DFT results

bare (110) face of molybdenum, reaction CH3O3S* + H2 → MeSO3H + H* at a full inhibitor layer of methanesulfonic acid (bound by MeSO3H → CH3SO3* + ½ H2; 5.9 per nm²), 1.54 nm² cell, gas at 10 Pa by transition-state theory on rev-vdW-DF2//r2SCAN+rVV10 (remark: r2SCAN+rVV10 missed its lab check on layers' densities and losses; with estimated vibrations) => Arrhenius activation energy of desorption of the gaseous product (250 °C) 1.02 eV, log10 of the rate constant of desorption of the gaseous product in s⁻¹ (250 °C) 7.8
amorphous HfO2 with 6.7×10¹⁴ OH/cm², reaction O-H* + Hf(NMe2)4 → O-Hf(NMe2)3* + HNMe2 (Hf(NMe2)4 = tetrakis(dimethylamido)hafnium) at a full inhibitor layer of benzotriazole (bound by benzotriazole + OH* → C6H4N3* + H2O; 4.2 per nm²), 1.19 nm² cell by optB88-vdW//r2SCAN+rVV10 (remark: not checked against measurements; a surface atom is drawn up, over an unknown barrier; one patch of a glass that a learned potential made) => reaction energy (from the separated reactants to the adsorbed products) 0.96 eV, reaction energy (from the separated reactants to the separated products) 1.11 eV
bare (0001) face of ruthenium, reaction Ir(acac)3 → C15H20IrO6* + H* (by C-H scission; Ir(acac)3 = tris(acetylacetonato)iridium), 1.57 nm² cell by rev-vdW-DF2//r2SCAN+rVV10 (remark: r2SCAN+rVV10 missed its lab check on barriers) => transition-state energy (relative to the separated reactants) -2.45 eV
bare (110) face of tungsten, reaction Zr(NMe2)4 → C8H23N4Zr* + H* (by C-H scission; Zr(NMe2)4 = tetrakis(dimethylamido)zirconium) at a full inhibitor layer of butanethiol (bound by BuSH → C4H9S* + ½ H2; 6.1 per nm²), less one molecule per cell,, 1.48 nm² cell, gas at 10 Pa by transition-state theory on rev-vdW-DF2//r2SCAN+rVV10 (remark: not checked against measurements; from a constrained structure, not a true saddle; the reference layer relaxed to a lower form; with estimated vibrations) => Arrhenius activation energy of the reaction from the adsorbed state (250 °C) 4.20 eV, log10 of the rate constant of the reaction from the adsorbed state in s⁻¹ (250 °C) -32.5, log10 of the reaction probability per collision (250 °C) -46.9
amorphous SiO2 with 4.1×10¹⁴ OH/cm², reaction O-[C3H9Si]* + Mo(MeCp)(CO)2(NO) → O-Mo(CO)2(NO)* + [C3H9Si]MeCp (Mo(MeCp)(CO)2(NO) = dicarbonyl(methylcyclopentadienyl)(nitrosyl)molybdenum) at a full inhibitor layer of (dimethylamino)trimethylsilane (bound by SiMe3(NMe2) + H* → SiC3H9* + C2H7N; 2.8 per nm²), 1.45 nm² cell, gas at 10 Pa by transition-state theory on rev-vdW-DF2//r2SCAN+rVV10 (remark: not checked against measurements; from a constrained structure, not a true saddle; one patch of a glass that a learned potential made; the final products' energy is unknown; the slab has a lower form; with estimated vibrations) => log10 of the net rate per site in s⁻¹, ignoring competing reactions (150 °C) -46.2, log10 of the net rate per site in s⁻¹, ignoring competing reactions (250 °C) -37.6, log10 of the net rate per site in s⁻¹, ignoring competing reactions (350 °C) -31.8
amorphous Si3N4 surface with 4.3 NH2 nm⁻² and 4.3 NH nm⁻², reaction [C6H5O]* + Hf(NMe2)4 → NMe2* + [C6H5O]Hf(NMe2)3 (Hf(NMe2)4 = tetrakis(dimethylamido)hafnium) at a full inhibitor layer of phenol (bound by phenol → C6H5O* + H*; 1.7 per nm²), less one molecule per cell,, 1.16 nm² cell, gas at 10 Pa by transition-state theory on ωB97M-V//r2SCAN+rVV10 (remark: not checked against measurements; from a constrained structure, not a true saddle; its edge-sharing tetrahedra may be unusually reactive; one patch of a glass that a learned potential made; the slab has a lower form; with estimated vibrations) => log10 of the rate constant of the reaction from the adsorbed state in s⁻¹ (250 °C) 1.3
clean (100) surface of TiN, reaction C6H5S* + H2 → PhSH + H* at a full inhibitor layer of benzenethiol (bound by PhSH → C6H5S* + ½ H2; 2.8 per nm²), 1.78 nm² cell by optB88-vdW//r2SCAN+rVV10 (remark: r2SCAN+rVV10 missed its lab check on layers' densities and losses) => activation barrier (from the adsorbed state) 1.01 eV, transition-state energy (relative to the separated reactants) 0.85 eV, reaction energy (from the separated reactants to the adsorbed products) 0.73 eV
bare Cu(111), reaction [C6H6N]* + Ru(acac)2(CO)2 → acac* + [C6H6N]Ru(acac)(CO)2 (Ru(acac)2(CO)2 = bis(acetylacetonato)dicarbonylruthenium) at a full inhibitor layer of aniline (bound by aniline → C6H6N* + ½ H2; 5.4 per nm²), less one molecule per cell,, 1.48 nm² cell, gas at 10 Pa by transition-state theory on optB88-vdW//r2SCAN+rVV10 (remark: not checked against measurements; a surface atom is drawn up, over an unknown barrier; an inhibitor lifts off the surface, over an unknown barrier; from a constrained structure, not a true saddle; the final products' energy is unknown; with estimated vibrations) => log10 of the net rate per site in s⁻¹, ignoring competing reactions (150 °C) -26.4, log10 of the net rate per site in s⁻¹, ignoring competing reactions (250 °C) -21.7, log10 of the net rate per site in s⁻¹, ignoring competing reactions (350 °C) -18.5
amorphous InGaZnO4 with 6.9×10¹⁴ OH/cm², reaction O-H* + Ru(EtCp)2 → O-Ru(EtCp)* + EtCpH (Ru(EtCp)2 = bis(ethylcyclopentadienyl)ruthenium) at a full inhibitor layer of aniline (bound by aniline + OH* → C6H6N* + H2O; 4.3 per nm²), 1.16 nm² cell by rev-vdW-DF2//r2SCAN+rVV10 (remark: not checked against measurements; a higher saddle may lie on the way; one patch of a glass that a learned potential made; the slab has a lower form) => transition-state energy (relative to the separated reactants) 3.28 eV, activation barrier (from the adsorbed state) 3.95 eV, shift of the transition-state energy by the inhibitor (inhibited less uninhibited surface, each at its best site) 2.57 eV
bare Pt(111), reaction [C5H4N]* + MoO2Cl2 → Cl* + [C5H4N]MoO2Cl* at a full inhibitor layer of pyridine (bound by pyridine → C5H4N* + ½ H2; 4.2 per nm²), 1.67 nm² cell by rev-vdW-DF2//r2SCAN+rVV10 (remark: not checked against measurements; an unconfirmed saddle) => transition-state energy (relative to the separated reactants) 1.11 eV
Ge(100)-p(2×2) (bare surface, buckled dimers), reaction Si3H8 → SiH2(SiH3)* + SiH3*, 1.28 nm² cell by optB88-vdW//r2SCAN+rVV10 (remark: not checked against measurements) => reaction energy (from the separated reactants to the adsorbed products) -1.84 eV
OH-terminated wz-CoO(0001), 5.7 bridge-bonded OH per nm², a model for cobalt's native oxide, HfCl4 adsorbed on a full inhibitor layer of (dimethylamino)trimethylsilane (bound by SiMe3(NMe2) + H* → SiC3H9* + C2H7N; 2.8 per nm²), 1.40 nm² cell, gas at 10 Pa by transition-state theory on optB88-vdW//r2SCAN+rVV10 (remark: not checked against measurements; this method nearly closes the oxide's gap; with estimated vibrations) => log10 of the equilibrium fractional coverage by the intact molecule, ignoring reactions (250 °C) -9.2